Computed values

crystal	functional	remark	net magnetic moment μ [μB per atom]
cubic SrMnO3	r2SCAN	not the ground state	0.61